First-principles data

Crystal; Symmetry; Method; Result
orthorhombic La₃BiAs; No. 62; r²SCAN+rVV10; states at Fermi level with spin-orbit coupling 0.52 per eV per atom
tetragonal LaAu₃Zn₄; No. 123; DFT (r2SCAN); states at Fermi level with spin-orbit coupling 0.43 per eV per atom
trigonal CrTeS; No. 156; r²SCAN+rVV10; states at Fermi level with spin-orbit coupling 0.37 per eV per atom
MgTa2Rh3; P4/mmm; DFT (r2SCAN); "states at Fermi level with spin-orbit coupling 0.69 per eV per atom; cohesive energy with spin-orbit coupling 5.96 eV/atom"
cubic ordered Hf₀.₅Zr₀.₅Co₂; No. 216; DFT (r2SCAN); "states at Fermi level with spin-orbit coupling 0.53 per eV per atom; cohesive energy with spin-orbit coupling 5.27 eV/atom"
Mg4PdPt; C2/m; DFT (r2SCAN); states at Fermi level with spin-orbit coupling 0.33 per eV per atom
monoclinic La₆AsP₂Te₃; No. 12; r²SCAN+rVV10; states at Fermi level with spin-orbit coupling 0.43 per eV per atom
hexagonal SrPtZn; No. 187; DFT (r2SCAN); states at Fermi level with spin-orbit coupling 0.38 per eV per atom
Ca2Ir4ZnGa3; P-4m2; DFT (r2SCAN); states at Fermi level with spin-orbit coupling 0.37 per eV per atom
LaIrPdSb2; P4/nmm; DFT (r2SCAN); states at Fermi level with spin-orbit coupling 0.38 per eV per atom
orthorhombic Zr₂Pt; No. 62; DFT (r2SCAN); "states at Fermi level with spin-orbit coupling 0.73 per eV per atom; cohesive energy with spin-orbit coupling 6.26 eV/atom"
tetragonal Ta₂Pt₉Al; No. 123; DFT (r2SCAN); "states at Fermi level with spin-orbit coupling 0.47 per eV per atom; cohesive energy with spin-orbit coupling 6.10 eV/atom"
hexagonal Ca₁₀Pt₇Si₃; No. 193; DFT (r2SCAN); "states at Fermi level with spin-orbit coupling 0.23 per eV per atom; cohesive energy with spin-orbit coupling 4.51 eV/atom"
rhombohedral Hf₂V₃Ni; No. 166; DFT (r2SCAN); "states at Fermi level with spin-orbit coupling 0.90 per eV per atom; cohesive energy with spin-orbit coupling 5.25 eV/atom"
tetragonal Pt₂NiAl; No. 123; DFT (r2SCAN); "states at Fermi level with spin-orbit coupling 0.45 per eV per atom; cohesive energy with spin-orbit coupling 5.30 eV/atom"
monoclinic Tl₃RuBr₂F₆; No. 12; DFT (r2SCAN); states at Fermi level with spin-orbit coupling 0.23 per eV per atom
orthorhombic Ba₆PtAu₅; No. 65; DFT (r2SCAN); states at Fermi level with spin-orbit coupling 0.73 per eV per atom
rhombohedral Ca₂Cu₅Au₁₂; No. 166; DFT (r2SCAN); states at Fermi level with spin-orbit coupling 0.30 per eV per atom
tetragonal Hf₂Co₂Ag; No. 127; DFT (r2SCAN); states at Fermi level with spin-orbit coupling 0.67 per eV per atom
monoclinic Mg₈AgAu₂; No. 12; DFT (r2SCAN); states at Fermi level with spin-orbit coupling 0.33 per eV per atom
monoclinic La₂PtZn₂; No. 12; DFT (r2SCAN); "states at Fermi level with spin-orbit coupling 0.84 per eV per atom; cohesive energy with spin-orbit coupling 3.85 eV/atom"
monoclinic Sr₂Ir₂Ga₂B; No. 12; DFT (r2SCAN); states at Fermi level with spin-orbit coupling 0.44 per eV per atom
tetragonal NbAuIn₂; No. 123; DFT (r2SCAN); states at Fermi level with spin-orbit coupling 0.26 per eV per atom
tetragonal TaW₆Mo; No. 123; DFT (r2SCAN); states at Fermi level with spin-orbit coupling 0.35 per eV per atom
orthorhombic ordered Ta₀.₅Nb₀.₅As; No. 44; DFT (r2SCAN); states at Fermi level with spin-orbit coupling 0.05 per eV per atom
PdPtP; Pnma; DFT (r2SCAN); states at Fermi level with spin-orbit coupling 0.33 per eV per atom
tetragonal Sr₂Pt₄Zn₃In; No. 115; DFT (r2SCAN); states at Fermi level with spin-orbit coupling 0.34 per eV per atom
orthorhombic Ni₄PtZn; No. 65; DFT (r2SCAN); "states at Fermi level with spin-orbit coupling 0.96 per eV per atom; cohesive energy with spin-orbit coupling 4.29 eV/atom"
monoclinic FeIrSb₆; No. 12; r²SCAN+rVV10; states at Fermi level with spin-orbit coupling 0.03 per eV per atom
hexagonal HfRuGa; No. 189; DFT (r2SCAN); states at Fermi level with spin-orbit coupling 0.27 per eV per atom
orthorhombic YIr₅Si₂; No. 71; DFT (r2SCAN); "states at Fermi level with spin-orbit coupling 0.71 per eV per atom; cohesive energy with spin-orbit coupling 6.40 eV/atom"
tetragonal LaPt₂Ga₂; No. 139; DFT (r2SCAN); states at Fermi level with spin-orbit coupling 0.59 per eV per atom